| crystal | symmetry | case | theory | result |
|---|---|---|---|---|
| Ta4Cu2O11 | C2/c, No. 15 | temperature: 300 | HSE06 | average isotopically pure lattice thermal conductivity at room temperature (BTE, HSE06) 2.64 W/m-K; four-phonon scattering fraction for heat-carrying phonons at room temperature (BTE, HSE06) 14.0 %; thermal-conductivity-weighted median phonon mean free path at room temperature from HSE06 BTE calculations 8.1 nm |
| AlGe2P | Pmm2, No. 25 | temperature: 300 | HSE06 | average isotopically pure lattice thermal conductivity at room temperature (BTE, HSE06) 29.16 W/m-K; four-phonon scattering fraction for heat-carrying phonons at room temperature (BTE, HSE06) 7.4 %; thermal-conductivity-weighted median phonon mean free path at room temperature from HSE06 BTE calculations 194.5 nm; HSE06 gain in phonon thermal conductivity at room temperature on removing isotope scattering 8.4 % |
| TcIrSi3 | Pbcn | temperature: 300 | HSE06 | average isotopically pure lattice thermal conductivity at room temperature (BTE, HSE06) 2.62 W/m-K; four-phonon scattering fraction for heat-carrying phonons at room temperature (BTE, HSE06) 18.0 %; thermal-conductivity-weighted median phonon mean free path at room temperature from HSE06 BTE calculations 18.3 nm |
| GePS | P2221, No. 17 | - | HSE06+D3 | average isotopically pure lattice thermal conductivity at room temperature (BTE, HSE06) 8.44 W/m-K |